{"compound": "Mg2Si2P3As", "space_group": "C2", "system": "Sb substituting for As, 1 in 8", "method": "PBEsol", "substitution energy [eV]": 0.78}
{"compound": "A15 Cr3Ge", "system": "Sb atom occupying a Ge lattice site, 1 in 8", "method": "PBEsol", "substitution energy [eV]": 1.54}
{"compound": "magnesium aluminate (MgAl2O4)", "space_group": "No. 63", "system": "Na atom occupying an Al lattice site, 1 in 12", "method": "HSE06", "remark": "doubtful: it includes the strain energy of another functional's geometry", "substitution energy [eV]": 9.21}
{"compound": "NaBaAgSnSe4", "space_group": "No. 82", "system": "Sr atom occupying a Na lattice site, 1 in 4", "method": "HSE06", "remark": "doubtful: it includes the strain energy of another functional's geometry", "substitution energy [eV]": -0.36}
{"compound": "Sn3Te4", "space_group": "No. 166", "system": "Bi atom occupying a Sn lattice site (site 2 of 2), 1 in 12", "method": "PET-OMAD-S (machine-learned potential)", "remark": "doubtful: it includes the strain energy of another functional's geometry", "substitution energy [eV]": -0.02}
{"compound": "β-molybdenum digermanide", "space_group": "No. 139", "system": "Ni atom occupying a Ge lattice site, 1 in 18", "method": "LDA", "remark": "doubtful: it includes the strain energy of another functional's geometry", "substitution energy [eV]": 1.20}
{"compound": "ordered Mg0.25Cd0.75Se0.25Te0.75", "space_group": "No. 38", "system": "Sb atom occupying a Se lattice site, 1 in 4", "method": "r2SCAN", "substitution energy [eV]": 2.21}
{"compound": "ZrPtIn", "space_group": "No. 216", "system": "Ni atom occupying a Pt lattice site, 1 in 8", "method": "HSE06", "substitution energy [eV]": 1.47}